Computed values

When Cu2InSn in Amm2 is calculated with DFT-LDA (remark: doubtful: it includes the strain energy of another functional's geometry), the energy relative to the Pmmn phase is -2.82 meV/atom. We ran LDA (VWN) on MoNi3 in Pmmm (remark: doubtful: it includes the strain energy of another functional's geometry) and found that its energy relative to the Pmmn phase is 100.8 meV/atom. When MoCu3 in Pm-3n is calculated with optB88-vdW (remark: doubtful: it includes the strain energy of another functional's geometry), the energy relative to the Pmmn phase is 193.4 meV/atom. We ran r2SCAN+SOC on Au2CuIn in Fm-3m (remark: doubtful: it includes the strain energy of another functional's geometry) and found that its energy relative to the Pmmn phase is 25.08 meV/atom. When MgZnO2 in R-3m is calculated with rigid-ion Morse (force field), the energy relative to the Pmmn phase is -0.12 meV/atom.